We ran GFN1-xTB (tight binding) on fcc ruthenium and found that its E − E_hcp is 22.75 meV per atom.